Simulation summary

According to HSE06 ΔSCF on r²SCAN+rVV10 geometries, a surface F atom (bonded to 2 Hf; 0.3 Å below the adsorbate-free surface's top heavy atom; one of 2 alike) beside intact adsorbed AlCl3 on fluorinated monoclinic HfO2(-111) with a surface F density of 18.3 × 10¹⁴ cm⁻² (adsorbed at an areal density of 0.76/nm²) (remark: its lab check passed, but had no case like this; the surface is metastable, as it has a lower form; a bond of the surface opens) has a core-level F 1s binding energy (from the vacuum level of the adsorbate-free surface, calibrated to one measured line) of 692.36 eV. According to CCSD(T)//ωB97X-D3(BJ), the gas-phase ion-pair formation e⁻ + FeBr2(CO)2 → FeBr(CO)2⁺ + Br⁻ + e⁻ (remark: not checked against measurements) has a thermochemical threshold energy at 0 K of 7.33 eV. According to PBEsol on HSE06 geometries, a W interstitial defect in zincblende GaAs (charge +3, spin 3/2, about Td symmetry, nucleus: As with 4 Ga at 2.44 to 2.45 Å, 8.52 Å from the atom with the most spin, mean of 12 alike) has a quadrupole coupling eQVzz/h of ⁷⁵As of 9.01 MHz and a net spin on the atom (in its Voronoi cell) of 0.004 electrons. At the harmonic transition-state theory on RPBE//rev-vdW-DF2 level, the reaction Si3H8* → SiH3SiH2* + SiH3* on Si-terminated CoSi2(111) precovered with 3.4 (EtCp) per nm² (surface cell area 1.49 nm²) (remark: the layer has a lower arrangement that the search missed; only an estimate, as no saddle converged) shows a log10 of the reaction probability per collision from the gas (300 °C, if the layer doesn't block it) of -34.8. According to r²SCAN+rVV10//rev-vdW-DF2, the reaction Ni(Me-amd)* → Ni* + Me-amd* on Si-terminated NiSi2(111) precovered with 5.2 Cl per nm² (1.15 nm² cell, Me-amd: N,N'-dimethylacetamidinate) (remark: the same calculation in rev-vdW-DF2 missed its lab check on clean surfaces' barriers; the clean surface was searched harder than the layer) has an energy of the transition state less that on the clean surface, both relative to the gas of 0.29 eV. According to r2SCAN meta-GGA, Ru (Fm-3m) (uniaxial strain ⊥ (100), zero transverse strain) has a longitudinal modulus (at small strain) of 502 GPa. According to HSE06 ΔSCF on r²SCAN+rVV10 geometries, a surface O atom (bonded to 3 La; 1.0 Å below the adsorbate-free surface's top heavy atom) beside the adsorbed product of the step O-H* + ZnEt2 → O-ZnEt* + C2H6 on hydroxyl-covered hexagonal La2O3(0001) bearing 10.0 OH groups per square nanometer (adsorbed at an areal density of 0.83/nm²) (remark: its lab check passed, but had no case like this; one of several forms of this termination; the surface is metastable, as it has a lower form; the product may have lower forms; a little less sure, as it converged slowly) has a core-level O 1s binding energy (from the vacuum level of the adsorbate-free surface, calibrated to one measured line) of 531.83 eV. At the r2SCAN meta-GGA level, Hf (P63/mmc) (in tension along [10-10], other stresses relaxed) (remark: past the first instability in r2SCAN) shows a stiffness of the softest long-wavelength acoustic wave (at 7.5% tensile strain) of 28.9 GPa, a stiffness of the softest long-wavelength acoustic wave (at 12.5% tensile strain) of -24.6 GPa and a stiffness of the softest long-wavelength acoustic wave (at 20% tensile strain) of -63.8 GPa.